Calculated properties

## alpha-GaN, O–vacancy defect pair (O(N)–V(Ga)), charge 0, spin 1, about Cs symmetry, nucleus: Ga with 4 N at 1.92 to 1.95 Å, 1.92 Å from the atom with the most spin, mean of 2 alike, the higher in isotropic coupling's size of 2 such
r²SCAN on HSE06 geometries results
remark: the ground state is unsure
⁶⁹Ga quadrupole coupling constant: 10.7 MHz
∫(ρ↑ − ρ↓) dV over the atom's Voronoi cell: -0.007 electrons